First-principles data

Formula & Space group & System & Method & Remark & Result \\
\hline
Ir3Rh & - & (111) film, ~9 Å thick, outermost Rh replaced by Zr & LDA & doubtful & density of states within about 0.2 eV of the Fermi energy 0.903 states/eV per atom \\
RhPdIn2 & P4/mmm & indium-site cadmium (Cd(In)), on 1 of 16 sublattice sites & PET-OMat-S (machine-learned potential) & - & energy of substitution 0.12 eV \\
Mg3Ga2Al & Ibam & (010) surface, 7.1 Å film & PET-OMat-S (machine-learned potential) & - & surface energy per unit area 0.56 J m-2 \\
Zr2Ti2VN5 & R-3m & Na substituting for Zr, 1 in 8 & r2SCAN & - & length of lattice vector a 3.080 Å; unit cell dimension c 37.60 Å; average distance from the impurity site to the 6 nearest atoms 2.299 Å \\
SbTeBr & P3m1 & tellurium-site arsenic (As(Te)), on 1 of 9 sublattice sites & MACE-MPA-0+D3(BJ) (machine-learned potential) & - & energy of substitution 0.59 eV \\
Hf2Ni4ZnGa & - & (10-10) film, ca. 10 Å thick & HSE06 & - & density of states within about 0.2 eV of the Fermi energy 0.425 states/eV per atom \\
(110)-oriented SrHN surface & I4mm & film thickness 7.9 Å & r2SCAN & doubtful: the cell's symmetry or starting geometry may have kept it from a lower structure & ionization energy 2.17 eV \\
NbMo2 & I4/mmm & (001) surface, 9.5 Å film & r2SCAN & - & surface energy per unit area 3.97 J m-2 \\
(100)-oriented iron(III) arsenate surface & Pmn21 & film thickness 5.8 Å & HSE06 & not the ground state & calculated band gap 3.06 eV \\
SrIr2P2 & P32 & Ni substituting for Ir (site 2 of 2), 1 in 18 & SevenNet-0 (machine-learned potential) & - & energy of substitution -0.12 eV \\
Hf7C3 & R-3m & neutral hafnium vacancy defect (Vac(Hf)) (site 2 of 4), 30 atoms per supercell & r2SCAN & - & average nearest-neighbor outward relaxation at the defect site 0.152 Å; largest host-atom relaxation distance 0.153 Å \\
Sr2TaNbO6 & P4/mmm & neutral Ta interstitial, 30-atom cell, from the pure elements & r2SCAN & - & E_form 8.01 eV \\
MgY2Rh4P3 & C222 & yttrium-site hafnium (Hf(Y)), on 1 of 6 sublattice sites & rev-vdW-DF2 & - & density of states within about 0.4 eV of the Fermi energy 0.452 states/eV per atom \\
Mn6Si3Ge & R3m & - & SCAN+rVV10 & doubtful: it includes the strain energy of another functional's geometry & energy relative to the composition-weighted average of Mn3Ge2 and Mn3Si2 in their R-3m forms 1.379 meV per atom \\
(11-20)-oriented Cr4InAlC2 surface & P-6m2 & film thickness 5.7 Å & r2SCAN & doubtful & E_vac − E_F 4.36 eV \\
CdRh2O4 & I41/amd & rhodium-site platinum (Pt(Rh)), on 1 of 8 sublattice sites & r2SCAN & - & length of lattice vector a 6.263 Å; unit cell dimension c 8.840 Å; average distance from the impurity site to the 6 nearest atoms 2.078 Å; volume change per atom 1.237 % \\